* Ti2AlN MAX phase, -3% equibiaxial strain in (0001): PBEsol volume 12 Å³ per atom